Calculated properties

optB88-vdW//rev-vdW-DF2 predicts that the reaction Ni(CH2CHCH2)(Cp)* → Ni(Cp)* + CH2CHCH2* on Al/Ni-terminated NiAl(110) precovered with 10.7 H per nm² (slab cell with a surface area of 0.94 nm²) (remark: the same calculation in rev-vdW-DF2 missed its lab check on clean surfaces' barriers; DFT didn't follow the whole path) has an activation barrier from the adsorbed reactant of 0.79 eV and an energy of the transition state relative to the gas-phase reactant of 0.11 eV.

rev-vdW-DF2 predicts that the reaction Al(acac)I* → AlI* + acac* on Al/Cu-terminated θ-CuAl2(101) (acac: acetylacetonate) (remark: this method missed its lab check) has an activation barrier from the adsorbed reactant of 1.22 eV.

r2SCAN+rVV10//rev-vdW-DF2 predicts that the dissociation of adsorbed SiH4 into adsorbed SiH3 and H on the Cl-covered, Si-terminated NiSi2(111) surface (9.5 Cl nm⁻²) (slab cell with a surface area of 1.15 nm²) (remark: the same calculation in rev-vdW-DF2 missed its lab check on clean surfaces' barriers; the surface itself rearranges; the layer rearranges into a higher form than its reference, and a lower one may exist) has an activation barrier from the adsorbed reactant of 1.58 eV, a reverse activation barrier from the separately adsorbed products of 1.12 eV, an energy of the transition state relative to the gas-phase reactant of 1.40 eV and an energy of the transition state less that on the clean surface, both relative to the gas of 0.84 eV.

r2SCAN+rVV10//rev-vdW-DF2 gives the reaction BH2OC(CH3)(CHC(CH3)(O))* → acac* + BH2* on Mo(110) (acac: acetylacetonate) (remark: the same calculation in rev-vdW-DF2 missed its lab check; a lower, chelated state may have been missed) an activation barrier from the adsorbed reactant of 0.50 eV.

rev-vdW-DF2 gives the reaction Ru(C2H5)Cp(CO)2* → Ru(C2H5)Cp(CO)* + CO* on Ru(0001) precovered with 7.5 CO per nm² (slab cell with a surface area of 1.59 nm²) (remark: this method missed its lab check on clean surfaces' barriers) an activation barrier from the adsorbed reactant of 0.27 eV, an energy of the transition state relative to the gas-phase reactant of -2.23 eV and an energy of the transition state less that on the clean surface, both relative to the gas of 0.45 eV.

RPBE//rev-vdW-DF2 gives the reaction Hf(N(CH3)2)(Cp)* → Hf(N(CH3)2)* + (Cp)* on Si-terminated HfSi(210) (axes b < c < a) (remark: the saddle has no imaginary mode on a rigid slab; a much lower path may exist) an activation barrier from the adsorbed reactant of 2.28 eV.

RPBE//rev-vdW-DF2 predicts that AlClI2_ads → AlClI_ads + I_ads on aluminum-terminated Ni2Al3(10-11) has an activation barrier from the adsorbed reactant of 0.25 eV and an energy of the transition state relative to the gas-phase reactant of -1.71 eV.

r2SCAN+rVV10//rev-vdW-DF2 predicts that the reaction Rh(acac)(cod)* → Rh(cod)* + acac* on Rh(211) precovered with 11.2 H per nm² (1.78 nm² cell, acac: acetylacetonate, cod: 1,5-cyclooctadiene) (remark: the same calculation in rev-vdW-DF2 missed its lab check on clean surfaces' barriers; only an estimate, as no saddle converged; the slab's lower magnetic state isn't used) has an activation barrier from the adsorbed reactant of 0.51 eV.

optB88-vdW//rev-vdW-DF2 gives the dissociation of adsorbed CH2CH into adsorbed CH2C and H on the Al/Ru-terminated RuAl(110) surface (remark: the same calculation in rev-vdW-DF2 missed its lab check) an activation barrier from the adsorbed reactant of 0.44 eV.

optB88-vdW//rev-vdW-DF2 predicts that the reaction HfCpCl* → Hf(Cp)* + Cl* on Hf/N-terminated HfN(100) (remark: the same calculation in rev-vdW-DF2 missed its lab check) has an activation barrier from the adsorbed reactant of 1.12 eV.

RPBE//rev-vdW-DF2 predicts that SiI transfer from adsorbed cyclo[CH(SiI)CHCHCHCH] to the Si-terminated C49-TiSi2(021) surface (axes a < c < b) to leave adsorbed Cp has an activation barrier from the adsorbed reactant of 0.63 eV.

optB88-vdW//rev-vdW-DF2 gives the dissociation of adsorbed CH3N(CH2)CHCH into adsorbed CH3N(CH)CHCH and H on the Co/Si-terminated CoSi2(110) surface (remark: the same calculation in rev-vdW-DF2 missed its lab check) an activation barrier from the adsorbed reactant of 0.59 eV.

optB88-vdW//rev-vdW-DF2 gives the reaction Mo(CH3NCH2)(N(CH3)2)* → Mo(N(CH3)2)* + CH3NCH2* on Si-terminated Mo3Si(110) precovered with 14.8 Si per nm² (slab cell with a surface area of 1.35 nm²) (remark: the same calculation in rev-vdW-DF2 missed its lab check on clean surfaces' barriers; the surface itself rearranges; the layer has a lower arrangement that the search missed; the saddle has no imaginary mode on a rigid slab) an activation barrier from the adsorbed reactant of 0.63 eV and a reverse activation barrier from the separately adsorbed products of 1.64 eV.

RPBE//rev-vdW-DF2 predicts that bond cleavage in CH3CH2I* to yield CH3CHI* and H* on Ir(111) with an acetylacetonate adlayer of 3.1 ligands nm⁻² (1.61 nm² cell, acac: acetylacetonate) (remark: the layer has a lower arrangement that the search missed; the layer rearranges into a higher form than its reference, and a lower one may exist; the search may have missed a lower arrangement of the layer; the reactant is unbound in this method, so this means little) has an activation barrier from the adsorbed reactant of 3.39 eV.

r2SCAN+rVV10//rev-vdW-DF2 predicts that the reaction WH2Cp2* → WH2(cyclo[CCHCHCHCH])(Cp)* + H* on W(110) (remark: the same calculation in rev-vdW-DF2 missed its lab check; an adsorbate's ring lies on the surface, and has nearly left its metal; it probably has a faster way to split) has an activation barrier from the adsorbed reactant of 0.83 eV.

optB88-vdW//rev-vdW-DF2 predicts that the reaction Ti(CH3)Cl3* → TiCl3* + CH3* on Al-terminated γ-TiAl(110) precovered with 3.7 CH3CH(CH2)CH3 per nm² (slab cell with a surface area of 1.37 nm²) (remark: the same calculation in rev-vdW-DF2 missed its lab check on clean surfaces' barriers; the layer rearranges into a higher form than its reference, and a lower one may exist; the saddle has no imaginary mode on a rigid slab; may include a further rebuilding of the surface) has an activation barrier from the adsorbed reactant of 0.64 eV.

RPBE//rev-vdW-DF2 predicts that the reaction Si2H6* → SiH3SiH2* + H* on Si-terminated tetragonal MoSi2(112) precovered with 3.6 (Cp) per nm² (slab cell with a surface area of 1.65 nm²) (remark: the layer rearranges into a higher form than its reference, and a lower one may exist; the search may have missed a lower arrangement of the layer; the reactant is unbound in this method, so this means little) has an activation barrier from the adsorbed reactant of 1.57 eV.

r2SCAN+rVV10//rev-vdW-DF2 gives the reaction Co(acac)3* → Co(acac)2* + acac* on Co/Si-terminated CoSi(100) precovered with 5.1 Cl per nm² (1.56 nm² cell, acac: acetylacetonate) (remark: the same calculation in rev-vdW-DF2 missed its lab check on clean surfaces' barriers; the energy of spin polarization is rev-vdW-DF2's; only an estimate, as no saddle converged; the slab's lower magnetic state isn't used) an activation barrier from the adsorbed reactant of 1.54 eV and an energy of the transition state relative to the gas-phase reactant of 0.80 eV.

r2SCAN+rVV10//rev-vdW-DF2 gives the reaction Zn(iPr-amd)(C2H5)* → Zn(iPr-amd)* + C2H5* on Cu(111) (iPr-amd: N,N'-diisopropylacetamidinate) (remark: the same calculation in rev-vdW-DF2 missed its lab check) an activation barrier from the adsorbed reactant of 0.69 eV and an energy of the transition state relative to the gas-phase reactant of -1.35 eV.

optB88-vdW//rev-vdW-DF2 predicts that the reaction NiCp2* → Ni(cyclo[CCHCHCHCH])(Cp)* + H* on Ni/Si-terminated NiSi(111) precovered with 5.2 CH3 per nm² (slab cell with a surface area of 1.54 nm²) (remark: the same calculation in rev-vdW-DF2 missed its lab check on clean surfaces' barriers; the barrier may be too high, as the path starts above the reactants' lowest state; the layer rearranges into a higher form than its reference, and a lower one may exist) has an activation barrier from the adsorbed reactant of 1.39 eV, an energy of the transition state relative to the gas-phase reactant of 0.82 eV and an energy of the transition state less that on the clean surface, both relative to the gas of 1.74 eV.

optB88-vdW//rev-vdW-DF2 predicts that the reaction Al(N(CH3)2)(C2H5)* → Al(N(CH3)2)* + C2H5* on Al-terminated D023-ZrAl3(110) (remark: the same calculation in rev-vdW-DF2 missed its lab check) has an activation barrier from the adsorbed reactant of 0.78 eV.

r2SCAN+rVV10//rev-vdW-DF2 gives WF6* dissociation into WF5* and F* on the Si-terminated (112) surface of tetragonal WSi2 with 18.5 preadsorbed W atoms per nm² (slab cell with a surface area of 1.24 nm²) (remark: the same calculation in rev-vdW-DF2 missed its lab check on clean surfaces' barriers; an adsorbed state may be short-lived; it may split as it lands; the layer is metastable; only an estimate, as no saddle converged) an activation barrier from the adsorbed reactant of 0.05 eV.

r2SCAN+rVV10//rev-vdW-DF2 predicts that the reaction CH3CH2C* → CH3CHC* + H* on Al/Cu-terminated η2-CuAl(001) (axes b < c < a) (remark: the same calculation in rev-vdW-DF2 missed its lab check) has an activation barrier from the adsorbed reactant of 1.14 eV.

r2SCAN+rVV10//rev-vdW-DF2 predicts that the loss of one H atom from adsorbed COH to the Pt(111) surface, leaving CO* and H* (remark: the same calculation in rev-vdW-DF2 missed its lab check) has an activation barrier from the adsorbed reactant of 1.00 eV.